r2SCAN molecular dynamics gives the recoil ejection of OH from the surface of Si0.5Ge0.5(100)-(2 × 1) with singly H-capped dimer atoms and 19.6 × 10¹⁴ cm⁻² of added O (kick along the outward normal to the group OH as a whole, which has 1 O-Si bond to the surface and whose O lies 1.43 Å below the highest atom, 1.22 nm² cell at 0 K, one trajectory after a recoil of 7.25 eV) a maximum magnitude of the restoring force acting on the outgoing OH of 4.71 eV/Å, a vertical displacement of OH at maximum force of 0.62 Å, an OH exit angle relative to the normal as it clears the surface of 34 deg, a parallel kinetic energy E∥ of OH on clearing the surface of 0.21 eV, an internal (rotational + vibrational) kinetic energy of the ejected OH as it comes clear of 0.02 eV and a total kinetic energy of the slab atoms at the moment the OH comes clear of 0.43 eV. ωB97M-V/SMD//B3LYP-D4 gives F⁻-mediated splitting of Si(OH)2F-GeH3 (SiGe model cluster) at its Si–Ge bond under aqueous conditions (3 further explicit waters, etchant at 1 mol/L, associative path) (remark: this method missed its lab check) an electronic energy of the exit-channel complex relative to the separated-reactant asymptote of -168.7 kJ mol⁻¹. r2SCAN+rVV10//rev-vdW-DF2 predicts that the reaction CH3CH(CH3)OH* → CH3C(CH3)OH* + H* on Ru(0001) precovered with 1.3 dmbd per nm² (1.59 nm² cell, dmbd: 2,3-dimethylbutadiene) (remark: the same calculation in rev-vdW-DF2 missed its lab check on clean surfaces' barriers; any barrier to entering the layer is left out) has an Ea,app (from the gas-phase reactant) of -0.19 eV. r2SCAN+rVV10 predicts that polar orthorhombic (Pca21) HfO2 with La on 6.25% of the cation sites and compensating vacancies on 1.56% of the O sites ((111) film at +3% biaxial strain, one quasi-random Hf30La2O63 cell) (remark: not checked against measurements) has an a-axis lattice constant of 5.333 Å, a b-axis lattice parameter of 5.114 Å and a lattice constant c of 5.134 Å.